Calculated properties

We ran rev-vdW-DF2 on EtCpH* → EtCp* + H* on the Ru(10-11) surface (EtCpH: 1-ethylcyclopentadiene) and found that its C–H distance in the transition state, breaking bond is 1.33 Å, its modulus of the imaginary harmonic frequency of the transition structure on a rigid slab is 277 cm^-1, its transition-state net Bader charge of the adsorbate is -0.39 e and its zero-point energy contribution to the forward activation barrier is -0.05 eV.